Calculated properties

We ran r2SCAN with HSE06 band edges on a lithium atom occupying a magnesium lattice site (Li_Mg) in rhombohedral ordered Mg0.5Hg0.5O [R-3m] (remark: further charges may be stable) and found that its unpaired electrons (charge 0) is 1 and its unpaired electrons (charge -1) is 0.00.

When orthorhombic Rb4P21I(110) [Cmcm] (outermost layer half a layer of P, subsurface I) is calculated with r2SCAN+rVV10, the tensile surface stress averaged over directions is 0.1 N/m.

When orthorhombic LaSn2(001) [Cmmm] (outermost layer half a layer of La2Sn, subsurface 3 Sn) is calculated with DFT-r2SCAN, the outer atoms move out from slab middle (La) is -0.22 Å and the outer atoms move out from slab middle (Sn) is -0.09 Å.

When tetragonal NbO2(100) [I41/a] (outermost layer 2 O, subsurface Nb, from the bulk band edges) is calculated with DFT-HSE06, the electron affinity is 4.41 eV.

We ran DFT-r2SCAN on a random alloy of IrAl2.25Mg0.75 [P63/mmc] and found that its mixing energy is -61.9 meV/atom, its interaction parameter is -0.440 eV per shared site, its density is 7.05 g/cm³ and its volume above Vegard's law is -0.4 %.

When a neutral missing aluminum atom (v_Al) in rhombohedral YNiAl4Ge2 [R-3m] (site 6c at 0 0 0.42, Al-rich) is calculated with DFT-r2SCAN, the formation energy is 2.58 eV.

We ran r2SCAN+rVV10 with HSE06 band edges on an oxygen atom occupying an arsenic lattice site (O_As) in monoclinic ordered CdGeAs1.5P0.5 [C2] (site 4c at 0.25 0.26 0.72) (remark: further charges may be stable) and found that its transition level above valence band (+1/-1) is 0.39 eV and its transition level below conduction band (+1/-1) is 0.42 eV.

We ran r2SCAN with HSE06 band edges on a germanium antisite on the magnesium site (Ge_Mg) in tetragonal Ag2MgGeO4 [I-4] (remark: further charges may be stable) and found that its transition level above valence band (+2/+1) is 1.79 eV, its transition level below conduction band (+2/+1) is 0.19 eV and its transition level below conduction band (+1/0) is 0.05 eV.